Simulation summary

Within r²SCAN+rVV10, Al$_{2}$Ga$_{2}$MgO$_{8}$Zn [Imm2, orthorhombic] (remark: doubtful: it includes the strain energy of another functional's geometry) is found to have an energy of mixing ΔE$_{mix}$ (reference states: MgGaAlO$_{4}$ and ZnGaAlO$_{4}$, both in space group Imma) of -1.283 meV/atom.